First-principles data

AlNO4 (P3221)
functional: PBE+D3(BJ)
conduction-band effective mass: 0.56 m_0

Al2AsSb (R3m), -0.8% biaxial strain in the (0001) plane
functional: GGA-PBE
directionally averaged hole effective mass (harmonic mean): 0.185 m_0
total energy per atom referenced to zero strain: 1.386 meV atom⁻¹
average in-plane stress (tensile positive): -1.017 GPa

β-quartz GeO2
functional: HSE06@PBE
calculated energy gap: 5.35 eV
experiment: GeO2 (amorphous): optical gap = 5.63 eV

Al3As2Sb (C2221)
functional: PET-OMat-S+D3(BJ) (machine-learned potential)
polycrystalline longitudinal elastic wave velocity vl: 5.363 km/s
S-wave velocity of the polycrystalline material: 2.997 km/s
ΘD (elastic): 340.9 K

As2Se3, 2D sheet, -2.4% uniaxial strain along a shortest lattice vector
functional: HSE06+D3(BJ)
calculated energy gap: 1.42 eV

ScLaBiAlO6 (R3)
functional: r²SCAN
remark: doubtful: it includes the strain energy of another functional's geometry
formation energy: -3.09 eV/atom

Cl2N2NbW (Cm), +2.4% biaxial strain in the (100) plane
functional: PBE+D3(BJ)
DOS near EF (about ±0.2 eV): 0.288 states/eV per atom
total energy per atom referenced to zero strain: 19.01 meV atom⁻¹
average in-plane stress (tensile positive): 8.225 GPa

Ga3AsSb2 (Imm2), -1.6% uniaxial strain along [100]
functional: PET-OMAD-S (machine-learned potential)
total energy per atom referenced to zero strain: 1.636 meV atom⁻¹
σ_uniaxial (tensile > 0): -1.270 GPa

Sn4SeS3 (Pm-3m)
functional: GGA-PBE
mean atomic volume: 25.8 A^3/atom

rhodochrosite (MnCO3) (R-3c)
functional: GGA-PBE
remark: not the ground state
net magnetic moment μ: 1.00 μB/atom

MoNbCN (P3m1)
functional: GGA-PBEsol
formation energy: -0.71 eV/atom

δ-MoN (P63mc), -2% biaxial strain in the (0001) plane
functional: LDA
(0001) out-of-plane strain: 1.292 %

RuSi2 (Fm-3m)
functional: GGA-PBE
remark: without LO-TO splitting
highest Γ-point phonon frequency: 251 1/cm

FeMnNi2P2 (Pmn21), +1% uniaxial strain along [100]
functional: GGA-PBE
net magnetic moment μ: 0.53 μB/atom

GeNiPdSi (Pm)
functional: PET-OMat-S (machine-learned potential)
bulk elastic modulus: 135 GPa

GeHfO8SiZr (I-4), +2.25% uniaxial strain along [100]
functional: PET-MAD-S 1.6+D3(BJ) (machine-learned potential)
mean atomic volume: 10.1 A^3/atom